Relaxed structures from a DFT study of these cases:
- interstitial N in Al2Ca (Fd-3m)
- interstitial N next to a vacancy of Ca in Al2Ca (Fd-3m)
- interstitial N next to a vacancy of Al in Al2Ca (Fd-3m)

They can include metastable forms and reference structures, such as a clean host or a free molecule. Learned potentials proposed many of the starting structures, and made any amorphous part.

A periodic cell (Al128Ca64N), relaxed in r2SCAN:
193
Lattice="0 -15.9674 0 -15.9674 0 0 0 0 -15.9674" pbc="T T T"
Ca -11.993 -11.993 -15.965
Al -10.945 -15.016 -15.016
Al -3.011 -14.974 -14.974
Al -9.02 -12.957 -14.971
Al -1.02 -12.977 -14.98
Al -6.989 -10.975 -14.97
Al -15.016 -10.945 -15.016
Al -12.957 -9.02 -14.971
Al -4.991 -8.982 -14.971
Al -10.975 -6.989 -14.97
Al -2.994 -6.989 -14.969
Al -8.982 -4.991 -14.971
Al -0.998 -4.998 -14.97
Al -14.974 -3.011 -14.974
Al -6.989 -2.994 -14.969
Al -12.977 -1.02 -14.98
Al -4.998 -0.998 -14.97
Ca -14.071 -14.071 -14.071
Ca -6.022 -13.968 -13.968
Ca -2.005 -9.983 -13.972
Ca -9.937 -9.937 -13.977
Ca -13.968 -6.022 -13.968
Ca -5.986 -5.986 -13.972
Ca -9.983 -2.005 -13.972
Ca -2.001 -2.001 -13.973
Al -9.02 -14.971 -12.957
Al -1.02 -14.98 -12.977
Al -3.005 -12.975 -12.975
Al -4.997 -10.98 -12.971
Al -14.971 -9.02 -12.957
Al -6.977 -8.975 -12.969
Al -8.975 -6.977 -12.969
Al -1.001 -6.997 -12.971
Al -10.98 -4.997 -12.971
Al -2.994 -4.989 -12.975
Al -12.975 -3.005 -12.975
Al -4.989 -2.994 -12.975
Al -14.98 -1.02 -12.977
Al -6.997 -1.001 -12.971
Al -10.888 -12.942 -12.942
Al -12.942 -10.888 -12.942
N -12.775 -12.775 -12.775
Ca -11.993 -15.965 -11.993
Ca -15.965 -11.993 -11.993
Ca -7.996 -11.962 -11.962
Ca -11.962 -7.996 -11.962
Ca -3.991 -7.983 -11.975
Ca -7.983 -3.991 -11.975
Ca 0.001 -4.004 -11.979
Ca -4.004 0.001 -11.979
Al -6.989 -14.97 -10.975
Al -4.997 -12.971 -10.98
Al -2.995 -10.981 -10.981
Al -8.953 -8.953 -10.953
Al -1.003 -8.983 -10.977
Al -14.97 -6.989 -10.975
Al -6.975 -6.975 -10.974
Al -12.971 -4.997 -10.98
Al -4.989 -4.989 -10.978
Al -10.981 -2.995 -10.981
Al -2.995 -2.995 -10.977
Al -8.983 -1.003 -10.977
Al -1.007 -1.007 -10.974
Al -15.016 -15.016 -10.945
Al -12.942 -12.942 -10.888
Al -10.92 -10.92 -10.92
Ca -2.005 -13.972 -9.983
Ca -5.978 -9.975 -9.975
Ca -9.975 -5.978 -9.975
Ca -1.998 -5.988 -9.978
Ca -13.972 -2.005 -9.983
Ca -5.988 -1.998 -9.978
Ca -9.937 -13.977 -9.937
Ca -13.977 -9.937 -9.937
Al -12.957 -14.971 -9.02
Al -4.991 -14.971 -8.982
Al -14.971 -12.957 -9.02
Al -6.977 -12.969 -8.975
Al -8.953 -10.953 -8.953
Al -1.003 -10.977 -8.983
Al -10.953 -8.953 -8.953
Al -2.993 -8.982 -8.982
Al -12.969 -6.977 -8.975
Al -4.984 -6.982 -8.98
Al -14.971 -4.991 -8.982
Al -6.982 -4.984 -8.98
Al -8.982 -2.993 -8.982
Al -1 -2.998 -8.982
Al -10.977 -1.003 -8.983
Al -2.998 -1 -8.982
Ca -11.962 -11.962 -7.996
Ca -3.991 -11.975 -7.983
Ca -7.964 -7.964 -7.964
Ca -0.005 -7.978 -7.978
Ca -11.975 -3.991 -7.983
Ca -3.992 -3.992 -7.983
Ca -7.978 -0.005 -7.978
Ca -0.005 -0.005 -7.982
Al -10.975 -14.97 -6.989
Al -2.994 -14.969 -6.989
Al -8.975 -12.969 -6.977
Al -1.001 -12.971 -6.997
Al -14.97 -10.975 -6.989
Al -6.975 -10.974 -6.975
Al -12.969 -8.975 -6.977
Al -4.984 -8.98 -6.982
Al -10.974 -6.975 -6.975
Al -2.994 -6.984 -6.984
Al -8.98 -4.984 -6.982
Al -0.998 -4.989 -6.984
Al -14.969 -2.994 -6.989
Al -6.984 -2.994 -6.984
Al -12.971 -1.001 -6.997
Al -4.989 -0.998 -6.984
Ca -13.968 -13.968 -6.022
Ca -5.986 -13.972 -5.986
Ca -9.975 -9.975 -5.978
Ca -1.998 -9.978 -5.988
Ca -13.972 -5.986 -5.986
Ca -5.984 -5.984 -5.984
Ca -9.978 -1.998 -5.988
Ca -1.998 -1.998 -5.989
Al -8.982 -14.971 -4.991
Al -0.998 -14.97 -4.998
Al -10.98 -12.971 -4.997
Al -2.994 -12.975 -4.989
Al -12.971 -10.98 -4.997
Al -4.989 -10.978 -4.989
Al -14.971 -8.982 -4.991
Al -6.982 -8.98 -4.984
Al -8.98 -6.982 -4.984
Al -0.998 -6.984 -4.989
Al -10.978 -4.989 -4.989
Al -2.994 -4.99 -4.99
Al -12.975 -2.994 -4.989
Al -4.99 -2.994 -4.99
Al -14.97 -0.998 -4.998
Al -6.984 -0.998 -4.989
Ca -7.983 -11.975 -3.991
Ca 0.001 -11.979 -4.004
Ca -11.975 -7.983 -3.991
Ca -3.992 -7.983 -3.992
Ca -7.983 -3.992 -3.992
Ca -0.002 -3.994 -3.994
Ca -11.979 0.001 -4.004
Ca -3.994 -0.002 -3.994
Al -14.974 -14.974 -3.011
Al -6.989 -14.969 -2.994
Al -12.975 -12.975 -3.005
Al -4.989 -12.975 -2.994
Al -10.981 -10.981 -2.995
Al -2.995 -10.977 -2.995
Al -8.982 -8.982 -2.993
Al -1 -8.982 -2.998
Al -14.969 -6.989 -2.994
Al -6.984 -6.984 -2.994
Al -12.975 -4.989 -2.994
Al -4.99 -4.99 -2.994
Al -10.977 -2.995 -2.995
Al -2.997 -2.997 -2.997
Al -8.982 -1 -2.998
Al -1.003 -1.003 -3.001
Ca -9.983 -13.972 -2.005
Ca -2.001 -13.973 -2.001
Ca -13.972 -9.983 -2.005
Ca -5.988 -9.978 -1.998
Ca -9.978 -5.988 -1.998
Ca -1.998 -5.989 -1.998
Ca -13.973 -2.001 -2.001
Ca -5.989 -1.998 -1.998
Al -12.977 -14.98 -1.02
Al -4.998 -14.97 -0.998
Al -14.98 -12.977 -1.02
Al -6.997 -12.971 -1.001
Al -8.983 -10.977 -1.003
Al -1.007 -10.974 -1.007
Al -10.977 -8.983 -1.003
Al -2.998 -8.982 -1
Al -12.971 -6.997 -1.001
Al -4.989 -6.984 -0.998
Al -14.97 -4.998 -0.998
Al -6.984 -4.989 -0.998
Al -8.982 -2.998 -1
Al -1.003 -3.001 -1.003
Al -10.974 -1.007 -1.007
Al -3.001 -1.003 -1.003
Ca -4.004 -11.979 0.001
Ca -7.978 -7.978 -0.005
Ca -0.005 -7.982 -0.005
Ca -11.979 -4.004 0.001
Ca -3.994 -3.994 -0.002
Ca -7.982 -0.005 -0.005
Ca -0.025 -0.025 -0.025

A periodic cell (Al128Ca64N), relaxed in r2SCAN:
193
Lattice="0 -15.9674 0 -15.9674 0 0 0 0 -15.9674" pbc="T T T"
Ca -15.788 -15.788 -15.963
Ca -12.155 -12.155 -15.963
Ca -4.017 -11.963 -15.965
Ca -0.013 -7.959 -15.965
Ca -11.963 -4.017 -15.965
Ca -7.959 -0.013 -15.965
Al -2.973 -14.959 -14.972
Al -9.003 -12.984 -14.972
Al -7.004 -10.983 -14.971
Al -12.984 -9.003 -14.972
Al -5.007 -8.975 -14.969
Al -10.983 -7.004 -14.971
Al -3.001 -6.968 -14.969
Al -8.975 -5.007 -14.969
Al -0.993 -4.971 -14.971
Al -14.959 -2.973 -14.972
Al -6.968 -3.001 -14.969
Al -4.971 -0.993 -14.971
Al -10.899 -15.051 -14.918
Al -1.076 -12.892 -14.918
Al -15.051 -10.899 -14.918
Al -12.892 -1.076 -14.918
Ca -5.988 -13.971 -13.972
Ca -10.011 -10.011 -13.99
Ca -2.04 -9.935 -13.952
Ca -13.971 -5.988 -13.972
Ca -5.988 -5.988 -13.973
Ca -9.935 -2.04 -13.952
Ca -1.965 -1.965 -13.99
Ca -13.971 -13.971 -13.815
Al -8.968 -14.99 -12.964
Al -1.001 -14.96 -12.963
Al -10.975 -12.983 -12.963
Al -3.007 -12.953 -12.964
Al -12.983 -10.975 -12.963
Al -5.008 -10.97 -12.97
Al -14.99 -8.968 -12.964
Al -6.999 -8.986 -12.976
Al -8.986 -6.999 -12.976
Al -1.006 -6.967 -12.97
Al -10.97 -5.008 -12.97
Al -2.99 -4.977 -12.976
Al -12.953 -3.007 -12.964
Al -4.977 -2.99 -12.976
Al -14.96 -1.001 -12.963
Al -6.967 -1.006 -12.97
Ca -3.985 -15.964 -11.978
Ca -7.991 -11.979 -11.978
Ca -0.02 -11.956 -11.963
Ca -11.979 -7.991 -11.978
Ca -4.005 -7.971 -11.968
Ca -15.964 -3.985 -11.978
Ca -7.971 -4.005 -11.968
Ca -11.956 -0.02 -11.963
Al -6.98 -14.972 -10.979
Al -4.996 -12.971 -10.979
Al -10.978 -10.978 -10.976
Al -3.009 -10.966 -10.969
Al -8.986 -8.986 -10.98
Al -1.01 -8.967 -10.969
Al -14.972 -6.98 -10.979
Al -6.988 -6.988 -10.977
Al -12.971 -4.996 -10.979
Al -4.988 -4.988 -10.977
Al -10.966 -3.009 -10.969
Al -2.989 -2.989 -10.98
Al -8.967 -1.01 -10.969
Al -0.997 -0.997 -10.976
Al -14.979 -14.979 -10.937
Al -12.964 -12.964 -10.937
Ca -9.975 -13.977 -9.978
Ca -2.001 -13.966 -9.978
Ca -13.977 -9.975 -9.978
Ca -5.995 -9.979 -9.978
Ca -9.979 -5.995 -9.978
Ca -1.996 -5.98 -9.978
Ca -13.966 -2.001 -9.978
Ca -5.98 -1.996 -9.978
Al -12.966 -14.977 -8.98
Al -4.987 -14.968 -8.982
Al -14.977 -12.966 -8.98
Al -6.989 -12.975 -8.982
Al -8.983 -10.979 -8.983
Al -1.006 -10.97 -8.979
Al -10.979 -8.983 -8.983
Al -3 -8.976 -8.977
Al -12.975 -6.989 -8.982
Al -4.993 -6.983 -8.98
Al -14.968 -4.987 -8.982
Al -6.983 -4.993 -8.98
Al -8.976 -3 -8.977
Al -0.997 -2.993 -8.983
Al -10.97 -1.006 -8.979
Al -2.993 -0.997 -8.983
Ca -11.971 -11.971 -7.991
Ca -3.996 -11.972 -7.983
Ca -7.982 -7.982 -7.984
Ca -0.004 -7.979 -7.983
Ca -11.972 -3.996 -7.983
Ca -3.993 -3.993 -7.984
Ca -7.979 -0.004 -7.983
Ca -0.004 -0.004 -7.991
Al -10.973 -14.974 -6.991
Al -3.001 -14.966 -6.992
Al -8.975 -12.977 -6.992
Al -1.003 -12.969 -6.991
Al -14.974 -10.973 -6.991
Al -6.987 -10.977 -6.985
Al -12.977 -8.975 -6.992
Al -4.994 -8.979 -6.983
Al -10.977 -6.987 -6.985
Al -2.996 -6.982 -6.983
Al -8.979 -4.994 -6.983
Al -0.999 -4.989 -6.985
Al -14.966 -3.001 -6.992
Al -6.982 -2.996 -6.983
Al -12.969 -1.003 -6.991
Al -4.989 -0.999 -6.985
Ca -13.971 -13.971 -6.026
Ca -5.988 -13.971 -5.987
Ca -9.974 -9.974 -5.999
Ca -1.998 -9.977 -5.987
Ca -13.971 -5.988 -5.987
Ca -5.988 -5.988 -5.984
Ca -9.977 -1.998 -5.987
Ca -2.002 -2.002 -5.999
Al -8.98 -14.973 -4.993
Al -1.004 -14.974 -5.012
Al -10.971 -12.969 -5.012
Al -2.996 -12.97 -4.993
Al -12.969 -10.971 -5.012
Al -4.992 -10.976 -4.99
Al -14.973 -8.98 -4.993
Al -6.987 -8.983 -4.989
Al -8.983 -6.987 -4.989
Al -0.999 -6.983 -4.99
Al -10.976 -4.992 -4.99
Al -2.992 -4.988 -4.989
Al -12.97 -2.996 -4.993
Al -4.988 -2.992 -4.989
Al -14.974 -1.004 -5.012
Al -6.983 -0.999 -4.99
Ca -7.985 -11.975 -3.994
Ca 0 -11.976 -3.999
Ca -11.975 -7.985 -3.994
Ca -3.992 -7.983 -3.992
Ca -7.983 -3.992 -3.992
Ca 0 -3.99 -3.994
Ca -11.976 0 -3.999
Ca -3.99 0 -3.994
Al -14.984 -14.984 -3.077
Al -12.959 -12.959 -3.077
Al -6.981 -14.971 -2.994
Al -4.994 -12.972 -2.994
Al -10.98 -10.98 -3
Al -2.997 -10.977 -2.995
Al -8.989 -8.989 -2.994
Al -0.999 -8.978 -2.995
Al -14.971 -6.981 -2.994
Al -6.99 -6.99 -2.994
Al -12.972 -4.994 -2.994
Al -4.986 -4.986 -2.994
Al -10.977 -2.997 -2.995
Al -2.986 -2.986 -2.994
Al -8.978 -0.999 -2.995
Al -0.996 -0.996 -3
Ca -9.96 -13.975 -2.007
Ca -2.015 -13.968 -2.007
Ca -13.975 -9.96 -2.007
Ca -5.998 -9.98 -1.996
Ca -9.98 -5.998 -1.996
Ca -1.996 -5.977 -1.996
Ca -13.968 -2.015 -2.007
Ca -5.977 -1.996 -1.996
Al -12.904 -15.039 -1.1
Al -15.039 -12.904 -1.1
Al -4.983 -14.968 -0.996
Al -6.992 -12.975 -0.996
Al -9.009 -10.998 -0.995
Al -1.021 -10.955 -0.98
Al -10.998 -9.009 -0.995
Al -3.013 -8.963 -0.99
Al -12.975 -6.992 -0.996
Al -4.994 -6.982 -1.005
Al -14.968 -4.983 -0.996
Al -6.982 -4.994 -1.005
Al -8.963 -3.013 -0.99
Al -0.978 -2.966 -0.995
Al -10.955 -1.021 -0.98
Al -2.966 -0.978 -0.995
N -13.971 -13.971 -0.052
Ca -7.996 -7.996 -0.002
Ca -3.979 -3.979 -0.002

A periodic cell (Al128Ca63N), relaxed in r2SCAN:
192
Lattice="0 -15.9674 0 -15.9674 0 0 0 0 -15.9674" pbc="T T T"
Ca -11.963 -11.971 -15.964
Ca -4.028 -4.035 -15.958
Al -10.985 -14.967 -14.968
Al -8.977 -12.974 -14.97
Al -14.96 -10.978 -14.96
Al -6.976 -10.98 -14.973
Al -12.974 -8.975 -14.966
Al -4.981 -8.986 -14.972
Al -10.979 -6.981 -14.97
Al -2.99 -6.975 -14.973
Al -8.982 -4.987 -14.969
Al -1.013 -4.913 -14.98
Al -6.981 -2.995 -14.966
Al -4.945 -1.014 -14.954
Al -1.004 -12.931 -14.895
Al -14.905 -3.033 -14.905
Al -12.956 -1.004 -14.942
Al -3.103 -14.886 -14.82
Ca -14.064 -14.059 -14.064
Ca -1.854 -1.828 -14.137
Ca -6.019 -13.955 -13.95
Ca -9.978 -9.979 -13.97
Ca -1.995 -9.955 -13.967
Ca -13.965 -5.995 -13.965
Ca -5.99 -5.991 -13.969
Ca -9.961 -1.996 -13.967
Al -8.983 -14.967 -12.973
Al -1.01 -14.936 -12.954
Al -10.992 -12.978 -12.981
Al -12.978 -10.987 -12.978
Al -4.998 -10.962 -12.964
Al -14.966 -8.975 -12.974
Al -6.986 -8.98 -12.976
Al -8.982 -6.986 -12.975
Al -0.999 -6.964 -12.974
Al -10.969 -4.995 -12.968
Al -2.982 -4.964 -12.984
Al -12.952 -3.007 -12.952
Al -4.977 -2.987 -12.975
Al -14.942 -1.004 -12.956
Al -6.976 -1.002 -12.964
Al -3.022 -12.935 -12.932
Ca -11.978 -15.965 -11.978
Ca -15.964 -11.971 -11.963
Ca -7.991 -11.969 -11.971
Ca -11.974 -7.986 -11.974
Ca -3.993 -7.973 -11.974
Ca -7.98 -3.994 -11.972
Ca -0.003 -3.973 -11.981
Ca -3.986 -0.002 -11.956
Al -14.968 -14.967 -10.985
Al -6.987 -14.969 -10.972
Al -12.981 -12.978 -10.992
Al -5.001 -12.959 -10.957
Al -10.98 -10.979 -10.98
Al -3.002 -10.965 -10.965
Al -8.983 -8.981 -10.98
Al -0.997 -8.976 -10.978
Al -14.97 -6.981 -10.979
Al -6.985 -6.986 -10.982
Al -12.968 -4.995 -10.969
Al -4.984 -4.983 -10.986
Al -10.972 -2.999 -10.972
Al -2.979 -2.977 -11
Al -8.983 -0.996 -10.976
Al -0.993 -0.991 -10.995
Ca -9.981 -13.968 -9.981
Ca -13.97 -9.979 -9.978
Ca -5.993 -9.972 -9.974
Ca -9.977 -5.991 -9.977
Ca -1.994 -5.981 -9.986
Ca -13.967 -1.996 -9.961
Ca -5.987 -1.996 -9.981
Ca -1.997 -13.965 -9.948
Al -12.973 -14.967 -8.983
Al -4.988 -14.968 -8.974
Al -14.97 -12.974 -8.977
Al -6.987 -12.972 -8.978
Al -8.982 -10.976 -8.982
Al -0.996 -10.976 -8.976
Al -10.98 -8.981 -8.983
Al -2.992 -8.978 -8.978
Al -12.975 -6.986 -8.982
Al -4.989 -6.987 -8.988
Al -14.969 -4.987 -8.982
Al -6.988 -4.988 -8.989
Al -8.983 -2.995 -8.983
Al -0.999 -2.988 -8.985
Al -10.976 -0.996 -8.983
Al -2.989 -0.999 -8.981
Ca -11.971 -11.969 -7.991
Ca -3.994 -11.97 -7.976
Ca -7.988 -7.985 -7.988
Ca 0 -7.986 -7.983
Ca -11.972 -3.994 -7.98
Ca -3.998 -3.998 -8
Ca -7.984 0.001 -7.984
Ca 0.001 -0.002 -7.957
Al -10.972 -14.969 -6.987
Al -2.99 -14.969 -6.969
Al -8.978 -12.972 -6.987
Al -1 -12.978 -6.954
Al -14.973 -10.98 -6.976
Al -6.987 -10.978 -6.987
Al -12.976 -8.98 -6.986
Al -4.988 -8.986 -6.988
Al -10.982 -6.986 -6.985
Al -2.994 -6.998 -6.997
Al -8.989 -4.988 -6.988
Al -1.001 -4.996 -6.995
Al -14.966 -2.995 -6.981
Al -6.996 -2.997 -6.996
Al -12.964 -1.002 -6.976
Al -4.993 -1.001 -6.992
Ca -13.95 -13.955 -6.019
Ca -5.985 -13.966 -5.985
Ca -9.974 -9.972 -5.993
Ca -1.994 -9.991 -5.976
Ca -13.969 -5.991 -5.99
Ca -6.009 -6.01 -6.009
Ca -9.981 -1.996 -5.987
Ca -2.015 -2.016 -6.002
Al -8.974 -14.968 -4.988
Al -10.957 -12.959 -5.001
Al -2.986 -12.987 -4.964
Al -12.964 -10.962 -4.998
Al -4.984 -10.983 -4.984
Al -14.972 -8.986 -4.981
Al -6.988 -8.986 -4.988
Al -8.988 -6.987 -4.989
Al -1.001 -6.998 -4.991
Al -10.986 -4.983 -4.984
Al -3.022 -5.026 -5.023
Al -12.975 -2.987 -4.977
Al -5.028 -3.024 -5.028
Al -6.992 -1.001 -4.993
Al -1.004 -14.987 -4.909
Al -14.954 -1.014 -4.945
Ca -4.016 -15.952 -4.016
Ca -7.976 -11.97 -3.994
Ca -11.974 -7.973 -3.993
Ca -3.996 -7.995 -3.996
Ca -15.958 -4.035 -4.028
Ca -8 -3.998 -3.998
Ca -11.956 -0.002 -3.986
Ca -0.024 -12.013 -3.945
Al -14.82 -14.886 -3.103
Al -3.071 -3.065 -3.071
Al -1.052 -1.137 -3.144
Al -6.969 -14.969 -2.99
Al -4.964 -12.987 -2.986
Al -12.932 -12.935 -3.022
Al -10.965 -10.965 -3.002
Al -2.981 -10.999 -2.981
Al -8.978 -8.978 -2.992
Al -0.999 -8.994 -2.983
Al -14.973 -6.975 -2.99
Al -6.997 -6.998 -2.994
Al -12.984 -4.964 -2.982
Al -5.023 -5.026 -3.022
Al -11 -2.977 -2.979
Al -8.981 -0.999 -2.989
Ca -9.948 -13.965 -1.997
Ca -13.967 -9.955 -1.995
Ca -5.976 -9.991 -1.994
Ca -9.986 -5.981 -1.994
Ca -2.008 -5.982 -2.008
Ca -6.002 -2.016 -2.015
Ca -14.137 -1.828 -1.854
Ca -1.561 -14.561 -1.561
N -1.242 -1.057 -1.242
Al -3.144 -1.137 -1.052
Al -4.909 -14.987 -1.004
Al -12.954 -14.936 -1.01
Al -6.954 -12.978 -1
Al -14.895 -12.931 -1.004
Al -8.976 -10.976 -0.996
Al -0.987 -11.022 -0.987
Al -10.978 -8.976 -0.997
Al -2.983 -8.994 -0.999
Al -12.974 -6.964 -0.999
Al -4.991 -6.998 -1.001
Al -6.995 -4.996 -1.001
Al -14.98 -4.913 -1.013
Al -8.985 -2.988 -0.999
Al -1.048 -2.975 -1.048
Al -10.995 -0.991 -0.993
Ca -3.945 -12.013 -0.024
Ca -7.983 -7.986 0
Ca -0.002 -7.947 -0.002
Ca -11.981 -3.973 -0.003
Ca -7.957 -0.002 0.001

A periodic cell (Al127Ca64N), relaxed in r2SCAN:
192
Lattice="0 -15.9674 0 -15.9674 0 0 0 0 -15.9674" pbc="T T T"
Ca -11.976 -11.976 -15.963
Ca -15.964 -7.982 -15.964
Al -10.983 -14.961 -14.962
Al -2.992 -14.971 -14.971
Al -8.976 -12.97 -14.966
Al -1.002 -12.974 -14.971
Al -14.963 -10.985 -14.963
Al -6.983 -10.985 -14.98
Al -12.969 -8.978 -14.972
Al -4.985 -8.982 -14.986
Al -10.973 -6.988 -14.972
Al -2.989 -6.984 -14.973
Al -8.964 -4.973 -14.99
Al -0.997 -4.987 -14.97
Al -14.97 -2.994 -14.97
Al -6.98 -2.986 -14.976
Al -12.974 -1.001 -14.969
Al -4.985 -0.998 -14.969
Ca -13.999 -13.998 -13.999
Ca -5.982 -13.977 -13.975
Ca -9.971 -9.982 -14.024
Ca -1.998 -9.981 -13.969
Ca -13.975 -5.984 -13.975
Ca -5.957 -5.974 -14.001
Ca -9.979 -1.991 -13.969
Ca -1.996 -1.997 -13.968
Al -8.903 -6.92 -13.076
Al -8.976 -14.964 -12.968
Al -1.002 -14.971 -12.975
Al -11.013 -12.981 -12.987
Al -2.993 -12.975 -12.975
Al -12.996 -11.019 -12.996
Al -4.992 -10.982 -12.977
Al -14.972 -8.978 -12.969
Al -7.004 -8.984 -13.006
Al -1.002 -6.985 -12.974
Al -10.976 -4.982 -12.987
Al -2.991 -4.991 -12.973
Al -12.974 -2.991 -12.974
Al -4.991 -2.993 -12.973
Al -14.969 -1.001 -12.974
Al -6.985 -1 -12.974
Ca -11.972 -15.953 -11.972
Ca -15.963 -11.976 -11.976
Ca -7.952 -11.998 -11.983
Ca -11.988 -7.954 -11.988
Ca -3.997 -7.988 -11.982
Ca -7.986 -3.998 -11.977
Ca -0.001 -3.991 -11.974
Ca -3.99 -0.003 -11.976
Al -14.962 -14.961 -10.983
Al -6.988 -14.972 -10.975
Al -12.987 -12.981 -11.013
Al -4.986 -12.981 -10.979
Al -2.998 -10.979 -10.978
Al -1.007 -8.98 -10.977
Al -14.972 -6.988 -10.973
Al -6.957 -6.982 -11
Al -12.987 -4.982 -10.976
Al -4.998 -4.995 -10.98
Al -10.979 -2.994 -10.979
Al -2.99 -2.994 -10.978
Al -8.98 -1.001 -10.976
Al -0.991 -0.992 -10.976
Al -8.827 -9.016 -10.944
N -10.425 -8.301 -10.425
Ca -9.973 -13.979 -9.973
Ca -1.994 -13.97 -9.98
Ca -14.024 -9.982 -9.971
Ca -5.987 -9.991 -9.976
Ca -10.008 -6.056 -10.008
Ca -2.002 -5.987 -9.979
Ca -13.969 -1.991 -9.979
Ca -5.989 -1.999 -9.981
Al -12.968 -14.964 -8.976
Al -4.98 -14.979 -8.985
Al -14.966 -12.97 -8.976
Al -6.981 -12.996 -8.97
Al -1.008 -10.98 -8.98
Al -3.001 -8.984 -8.982
Al -4.983 -6.981 -8.974
Al -14.99 -4.973 -8.964
Al -6.984 -4.99 -8.978
Al -8.984 -2.999 -8.984
Al -0.998 -2.991 -8.981
Al -10.976 -1.001 -8.98
Al -2.996 -0.993 -8.985
Al -8.913 -10.976 -8.913
Al -13.076 -6.92 -8.903
Al -10.944 -9.016 -8.827
Ca 0.001 -15.965 -7.978
Ca -11.983 -11.998 -7.952
Ca -3.99 -11.981 -7.984
Ca -7.966 -7.958 -7.966
Ca -0.029 -7.98 -7.972
Ca -11.977 -3.998 -7.986
Ca -3.991 -3.988 -7.984
Ca -7.981 -0.008 -7.981
Al -10.975 -14.972 -6.988
Al -2.993 -14.973 -6.984
Al -8.97 -12.996 -6.981
Al -1 -12.975 -6.984
Al -14.98 -10.985 -6.983
Al -6.973 -10.99 -6.973
Al -13.006 -8.984 -7.004
Al -4.987 -8.983 -6.981
Al -11 -6.982 -6.957
Al -3 -6.985 -6.983
Al -8.978 -4.99 -6.984
Al -1.012 -4.98 -6.978
Al -14.976 -2.986 -6.98
Al -6.985 -2.994 -6.985
Al -12.974 -1 -6.985
Al -4.99 -1.002 -6.987
Ca -13.975 -13.977 -5.982
Ca -5.978 -13.991 -5.978
Ca -9.976 -9.991 -5.987
Ca -2.002 -9.983 -5.984
Ca -14.001 -5.974 -5.957
Ca -5.985 -5.984 -5.985
Ca -9.981 -1.999 -5.989
Ca -1.998 -1.993 -5.986
Al -8.985 -14.979 -4.98
Al -1 -14.972 -4.987
Al -10.979 -12.981 -4.986
Al -2.993 -12.975 -4.992
Al -12.977 -10.982 -4.992
Al -4.986 -10.981 -4.986
Al -14.986 -8.982 -4.985
Al -6.981 -8.983 -4.987
Al -8.974 -6.981 -4.983
Al -1.008 -6.987 -4.984
Al -10.98 -4.995 -4.998
Al -2.997 -4.988 -4.987
Al -12.973 -2.993 -4.991
Al -4.989 -2.995 -4.989
Al -14.969 -0.998 -4.985
Al -6.987 -1.002 -4.99
Ca -7.984 -11.981 -3.99
Ca -0.003 -11.979 -3.991
Ca -11.982 -7.988 -3.997
Ca -3.991 -7.986 -3.991
Ca -7.984 -3.988 -3.991
Ca -0.006 -3.985 -3.985
Ca -11.976 -0.003 -3.99
Ca -3.99 -0.004 -3.99
Al -14.971 -14.971 -2.992
Al -6.984 -14.973 -2.993
Al -12.975 -12.975 -2.993
Al -4.992 -12.975 -2.993
Al -10.978 -10.979 -2.998
Al -2.992 -10.981 -2.992
Al -8.982 -8.984 -3.001
Al -0.997 -8.987 -2.989
Al -14.973 -6.984 -2.989
Al -6.983 -6.985 -3
Al -12.973 -4.991 -2.991
Al -4.987 -4.988 -2.997
Al -10.978 -2.994 -2.99
Al -2.993 -2.992 -2.993
Al -8.985 -0.993 -2.996
Al -0.999 -0.998 -2.992
Ca -9.98 -13.97 -1.994
Ca -1.997 -13.972 -1.997
Ca -13.969 -9.981 -1.998
Ca -5.984 -9.983 -2.002
Ca -9.979 -5.987 -2.002
Ca -1.996 -5.986 -1.996
Ca -13.968 -1.997 -1.996
Ca -5.986 -1.993 -1.998
Al -12.975 -14.971 -1.002
Al -4.987 -14.972 -1
Al -14.971 -12.974 -1.002
Al -6.984 -12.975 -1
Al -8.98 -10.98 -1.008
Al -0.994 -10.98 -0.994
Al -10.977 -8.98 -1.007
Al -2.989 -8.987 -0.997
Al -12.974 -6.985 -1.002
Al -4.984 -6.987 -1.008
Al -14.97 -4.987 -0.997
Al -6.978 -4.98 -1.012
Al -8.981 -2.991 -0.998
Al -0.998 -2.993 -0.998
Al -10.976 -0.992 -0.991
Al -2.992 -0.998 -0.999
Ca -7.978 -15.965 0.001
Ca -3.991 -11.979 -0.003
Ca -7.972 -7.98 -0.029
Ca -11.974 -3.991 -0.001
Ca -3.985 -3.985 -0.006
Ca -0.004 -0.005 -0.004
